Computed values

When a 5-layer stack of WS2 in AbA BcB CbC BcB CbC stacking (sites labeled bottom to top, uppercase for anions and lowercase for cations) is calculated with r²SCAN+rVV10, the vertical distance between the adjacent surface atomic planes of layers 1 and 2, counted from the bottom is 3.126 angstrom, the vertical distance between the adjacent surface atomic planes of layers 2 and 3, counted from the bottom is 3.124 angstrom, the vertical distance between the adjacent surface atomic planes of layers 3 and 4, counted from the bottom is 3.125 angstrom and the vertical distance between the adjacent surface atomic planes of layers 4 and 5, counted from the bottom is 3.133 angstrom.